Simulation summary

1. amorphous In-Zn-O with In:Zn = 1:2, Zn atom (with a share of the trapped electrons; neighbours O at 1.93, 1.99 and 2.15 Å; nearest metal Zn at 2.36 Å; 2.96 Å from the defect) at interstitial H (charge -1; as a hydroxyl; nearest metals Zn at 2.2 Å, Zn at 2.5 Å, Zn at 2.6 Å, In at 2.8 Å and In at 2.9 Å): LAK ΔSCF on r2SCAN geometries (remark: not checked against measurements; a learned potential made the glass; it may ionize in a larger cell; metals trap two of the electrons, and in HSE06 such forms are almost never as stable as charge +1; without the cell's charged background, about 0.2 eV higher per unit of positive charge) Zn 2p XPS binding energy shift vs. the mean over Zn atoms in the defect-free film -0.89 eV
2. amorphous In-Ga-Zn-O (In:Ga:Zn = 5:1:6), H atom (neighbours Zn at 1.71 Å (which has 3 O), Zn at 1.73 Å (3 O), Zn at 2.08 Å (4 O); nearest O at 2.72 and 2.88 Å) at an O vacancy holding one H (charge -1; as H on metal; the missing O was bonded to 4 Zn; nearest metals Zn at 1.8 Å, Zn at 1.9 Å, Zn at 2.1 Å, Zn at 2.1 Å and Ga at 3.5 Å): LAK on r2SCAN geometries (remark: such values missed their lab check, which had only other elements; a learned potential made the glass; it may ionize in a larger cell; metals trap two of the electrons, and in HSE06 such forms are almost never as stable as charge +1; the sign means little, as η is near 1) ²H quadrupolar coupling constant (C_Q) -0.041 MHz, quadrupolar asymmetry parameter ηQ 0.95
3. dissociation of adsorbed CO into adsorbed C and O atoms on the Hf/N-terminated HfN(100) surface: harmonic transition-state theory on r2SCAN+rVV10//rev-vdW-DF2 (remark: the same calculation in rev-vdW-DF2 missed its lab check on barriers; the barrier may be too low, as DFT didn't follow the whole path) lg(k_fwd/s⁻¹) at 200 °C 5.5, lg(k_fwd/s⁻¹) at 300 °C 6.5, lg(k_fwd/s⁻¹) at 400 °C 7.2, log₁₀(k_−1/s⁻¹), reverse step, per site with θ = 1 for each reacting adsorbate, T = 300 °C 1.8, log10 of the reaction probability per incident gas molecule at 300 °C 0.0
4. am-InGaZnO4 with a surface OH concentration of 6.9 per nm², Ti atom (in C6H15O3Ti; bonded to 3 O, and to 2 O of the surface) of the adsorbed product of the step O-Ti(OiPr)3* + H2O → O-Ti(OH)(OiPr)2* + iPrOH (earlier: Ti(OiPr)4 binds at O-H and loses OiPr as iPrOH), coverage 0.86 × 10¹⁴ cm⁻²: r2SCAN on r2SCAN+rVV10 geometries (remark: one small patch, and a learned potential made the glass; the surface is metastable, as it has a lower form; the product may have lower forms) net Bader charge of the titanium atom in the ground state 2.26 e, QTAIM charge of Ti in the presence of the core hole, including the hole's charge 2.05 e, adsorbate Bader electron gain in the core-hole state (overstates charge transfer) 0.55
5. wurtzite zinc oxide (P63mc), Mn incorporated on the Zn sublattice, neutral defect with 5 unpaired electrons, directionally averaged: r2SCAN + T-matrix and Boltzmann transport (remark: this method missed its lab check; leaves out scattering by the defect's spin or reorientation) lattice thermal conductivity κL (300 K, 1e17 defects/cm³) 48.1 W/m·K, κL at room temperature with 1 × 10¹⁸ defects/cm³ 48.1 W/m·K, phononic thermal conductivity at room temperature with 1 × 10¹⁹ defects per cubic centimetre 47.8 W/m·K, kph (300 K, defect conc. 1e20 cm⁻³) 45.7 W/m·K, lattice part of the thermal conductivity at room temperature with 1 × 10²¹ defects per cm³ 34.4 W/m·K
6. Si–N bond cleavage in the silicon nitride cluster model Si(NH2)(OH)2-NHSiH3 by F⁻ with NH4⁺ in aqueous solution, 3 more waters included explicitly, 1 mol dm⁻³ etchant with its components already associated, proceeds associatively: B3LYP-D4/C-PCM (remark: this method missed its lab check; probably overstates the barrier, as another protonated group would leave first; ωB97M-V's Si-N barriers are far below those from measured etch rates) ΔG at 25 °C from the lower to the upper of the two points defining the ωB97M-V barrier 56.6 kJ/mol
7. PF3(a) → PF2(a) + F(a) on RuAl(110)-Al/Ru: RPBE//rev-vdW-DF2 (remark: not checked against measurements) energy of reaction with all species adsorbed separately -0.27 eV
8. amorphous In-Zn oxide (In:Zn = 2:1), In atom (bonded to 5 O; 2.82 Å from the defect) at interstitial H (charge -1; as a hydroxyl; nearest metals Zn at 2.4 Å, Zn at 2.6 Å, In at 2.7 Å, In at 2.8 Å and In at 2.8 Å): DFT-r2SCAN (remark: not checked against measurements; a learned potential made the glass; it may ionize in a larger cell; metals trap two of the electrons, and in HSE06 such forms are almost never as stable as charge +1; without the cell's charged background, about 0.2 eV higher per unit of positive charge; with the core hole its sign may differ) In 1s BE shift (initial state only) vs. mean In BE of the defect-free film 0.17 eV, initial-state contribution to the In 1s binding energy shift, referenced to the same atom with no defect present 0.07 eV
9. cassiterite (tin dioxide), Ca incorporated on the Sn sublattice, charge -1, spin 1/2, about Cs symmetry, nucleus: Sn with 6 O at 2.05 to 2.07 Å, 4.72 Å from the atom with the most spin, mean of 2 alike: PBEsol on HSE06 geometries N↑ − N↓ in the atom's Voronoi cell -0.001 electrons
10. non-crystalline TiSi2O6, one Cl2 molecule: r2SCAN+rVV10 (remark: not checked against measurements; a learned potential made the glass; for the intact gas, which may also react with the glass; in some cells counted from a lower form of the glass, or a lower path may be missing) median activation energy of permeability for 5 model cells (peak of the lowest-barrier path across the glass, gas-phase reference) 1.77 eV, activation energy for permeation with ZPE correction (peak of the most favourable route through the glass, measured from the free gas, median across 5 cells) 1.82 eV, activation energy for diffusion, from the most stable site to the top of the easiest path through the glass (median of 5 cells) 2.34 eV, zero-point-corrected migration barrier (maximum along the most favorable pathway through the glass, referenced to the deepest site, median of 5 simulation cells) 2.36 eV
11. amorphous Ga-Zn-O with Ga:Zn = 1:5, Zn atom (bonded to 4 O at 1.95 to 2.03 Å), melt-quench model no. 7, without defects: HSE06 on r2SCAN geometries (remark: such values missed their lab check; a learned potential made the glass) QCC C_Q for Zn-67 11.8 MHz
12. BiSbTe3 (P2/m), Nb incorporated on the Sb sublattice, alloy with ordered site occupancies: DFT-HSE06 d_min(Nb–Te), q = -1 2.88 Å, off-centre displacement of the Nb atom at charge -1 0.14 Å
13. gas-phase dissociative electron attachment e⁻ + MoCl(PMe3) → Mo(PMe3)⁻ (as loosely held pieces) + Cl: ωB97M-V//ωB97X-D3(BJ) (remark: not checked against measurements) thermochemical threshold at 0 K 4.61 eV
14. perfect crystal of hcp Ru, T = 0 K, uniaxial strain along the (10-15) normal, lateral lattice fixed and shear held at zero, smallest cell, slip excluded: DFT-r2SCAN (remark: not checked against measurements) ideal tensile strength (maximum normal stress) 43.7 GPa
15. hydroxylated α-cristobalite SiO2(101) (single silanols, 4.9 OH/nm²), reaction Ta-O-H* + ZnEt2 → Ta-O-ZnEt* + C2H6 (next cycle's ligand exchange; following O-H* + TaCl5 → O-TaCl4* + HCl and then O-TaCl4* + H2O → O-TaCl3(OH)* + HCl and then O-TaCl3(OH)* + H2O → O-TaCl2(OH)2* + HCl and then O-TaCl2(OH)2* + H2O → O-TaCl(OH)3* + HCl and then O-TaCl(OH)3* + H2O → O-Ta(OH)4* + HCl; the grafted Ta is bonded to one O and one OH of the surface), 1.63 nm² supercell: r2SCAN+rVV10 slab HOMO energy vs. vacuum before reaction -7.53 eV, slab LUMO energy relative to vacuum before the reaction step -1.79 eV, E_HOMO (slab, vs. vacuum, after reaction, any gas product removed) -6.36 eV, lowest unoccupied orbital energy of the slab on the vacuum scale after the step, once any gaseous product has left -1.85 eV
16. Ge4SeS3 (P-1), interstitial Na, alloy with ordered site occupancies: DD-RSH-CAM d_min(Na–S), q = +1 2.50 Å